Simulation summary

## Al₂Ga₄PAs₅ (R3, rhombohedral), substitutional Ge on the P site (Ge_P), substituted fraction x = 1/4
r2SCAN+D3(BJ)-ATM+SOC results
remark: doubtful: it includes the strain energy of another functional's geometry
substitution energy: 1.64 eV

## InBPAs (Pmm2, orthorhombic), neutral P-on-B antisite (P_B), 32-atom supercell, referenced to the pure elements
PET-OMat-S (machine-learned potential) results
defect formation energy: 0.79 eV

## (100)-oriented ordered In₀.₈Ga₀.₂P surface (I4̄, tetragonal), 18.3 Å slab
r²SCAN results
surface energy: 1.09 J/m²

## (112̄0)-oriented ordered MgSe₀.₅Te₀.₅ surface (P3m1, trigonal), 13.2 Å slab
HSE results
electron affinity: 3.16 eV

## (100)-oriented CdCs₂GeTe₄ surface (I4̄2m, tetragonal), 13.5 Å slab
HSE results
ionization potential: 5.61 eV

## Mn₃CrTe₈ (R3̄m, rhombohedral), free-standing 2D crystal, 1 monolayer
r2SCAN+rVV10 results
work function: 5.02 eV

## (100)-oriented Zr₂Mn₂CGe₂ surface (I4/mmm, tetragonal), 5.7 Å slab
GGA-PBEsol results
net moment: 0.44 μB per atom

## (110)-oriented rock-salt lead polonide surface, 9.3 Å slab
r2SCAN+rVV10 results
surface energy: 0.37 J/m²